Simulation summary

We ran HSE on Sc substituting for In (site 2 of 2) in La9In3O2 (P-3m1) (1 in 6) and found that its substitution energy is 1.87 eV.

When Pb replacing Si (Pb_Si) (site 8 of 9) in Sn₆GeSi₉ (Cm, monoclinic) (1 in 27) is calculated with PBEsol+D3(BJ) (remark: doubtful: it includes the strain energy of another functional's geometry), the substitution energy is 0.49 eV.

We ran DFT-LDA on Cl replacing O (Cl_O) in CdKCO₃F (P-6c2, hexagonal) (1 in 18) (remark: doubtful: it includes the strain energy of another functional's geometry) and found that its substitution energy is 4.56 eV.

We ran r²SCAN on N replacing O (N_O) in cubic Rh₂CuO₄ (1 in 16) (remark: doubtful: the cells may differ in a second way, such as a distortion that only some of them made, so their differences needn't come from the stated change) and found that its substitution energy is 2.34 eV.

When Pd replacing Ag (Pd_Ag) in Ag₂O₃ (Fdd2, orthorhombic) (1 in 12) is calculated with PET-OMat-S (machine-learned potential), the substitution energy is -0.67 eV.

When Sn replacing Sc (Sn_Sc) in Tl₂ScLaSe₄ (P2/m, monoclinic) (1 in 4) is calculated with GGA-PBEsol, the substitution energy is 3.46 eV.

When Na substituting for Sr in Sr2Al3Sn (R-3m) (1 in 8) is calculated with PET-OMat-S (machine-learned potential), the substitution energy is 1.09 eV.

We ran DFT-LDA on Ga substituting for Si in orthorhombic Ba2SiO4 (Pnma) (1 in 4) (remark: doubtful: it includes the strain energy of another functional's geometry) and found that its substitution energy is 6.53 eV.

When Hg replacing Ga (Hg_Ga) in GaIr₇ (Fm-3m, cubic) (1 in 4) is calculated with DFT-LDA, the substitution energy is 2.29 eV.

We ran DFT-LDA on La replacing Ba (La_Ba) in TaBiBa₂O₆ (R-3, rhombohedral) (1 in 8) (remark: doubtful: it includes the strain energy of another functional's geometry) and found that its substitution energy is 0.42 eV.

When As substituting for N in Nb2CN (Cmc21) (1 in 8) is calculated with HSE, the substitution energy is 3.78 eV.

When Ca replacing La (Ca_La) (next to 4 La and 12 Pt) in Pt₈YLa₃ (Cm, monoclinic) (1 in 9) is calculated with HSE (remark: doubtful: it includes the strain energy of another functional's geometry), the substitution energy is 0.38 eV.

We ran MACE-MPA-0+D3(BJ) (machine-learned potential) on Si replacing Ge (Si_Ge) in TiHf₂GeO₈ (Cmmm, orthorhombic) (1 in 4) (remark: doubtful) and found that its substitution energy is -2.47 eV.

When Li replacing Ga (Li_Ga) (site 2 of 3) in Ga₄Pd₃PtBa₂ (C222, orthorhombic) (1 in 12) is calculated with DFT-LDA (remark: doubtful: it includes the strain energy of another functional's geometry), the substitution energy is 0.35 eV.

When Te replacing P (Te_P) in enargite-type Cu₃PSe₄ (1 in 4) is calculated with r²SCAN, the substitution energy is 1.33 eV.

We ran HSE on Br replacing Se (Br_Se) (6-fold site) in Nb₃Se₄ (P6₃/m, hexagonal) (1 in 24) and found that its substitution energy is 1.12 eV.

When Au substituting for Pd (next to 3 Al and 8 Mg) in Mg4Pd2GaAl (P-6m2) (1 in 8) is calculated with HSE (remark: doubtful), the substitution energy is 0.58 eV.

We ran HSE on Cd replacing Pd (Cd_Pd) in PdSc (Pm-3m, cubic) (1 in 16) (remark: doubtful: it includes the strain energy of another functional's geometry) and found that its substitution energy is 1.69 eV.

When Cd substituting for Nb in NbS (P3m1) (1 in 18) is calculated with GGA-PBEsol, the substitution energy is 2.66 eV.

When In replacing Ge (In_Ge) in Mg₂Ge₂PAs₃ (C2, monoclinic) (1 in 8) is calculated with DFT-LDA (remark: doubtful: it includes the strain energy of another functional's geometry), the substitution energy is 0.48 eV.

When Ir replacing P (Ir_P) in Ag₃PS₄ (Pmn2₁, orthorhombic) (1 in 4) is calculated with rVV10 (remark: doubtful: it includes the strain energy of another functional's geometry), the substitution energy is 1.57 eV.

We ran MACE-MPA-0 (machine-learned potential) on Li replacing Ga (Li_Ga) (site 2 of 2) in SnGa₃Ag₁₂ (P4/mmm, tetragonal) (1 in 6) and found that its substitution energy is -0.62 eV.

When Ga replacing Al (Ga_Al) (next to 12 Sc) in Al₃Sc₅ (C2/m, monoclinic) (1 in 12) is calculated with r2SCAN+SOC (remark: doubtful: it includes the strain energy of another functional's geometry), the substitution energy is -0.32 eV.

We ran r²SCAN on P replacing Se (P_Se) in Cd₂Rb₂OSe₂ (C2/m, monoclinic) (1 in 8) and found that its substitution energy is 2.61 eV.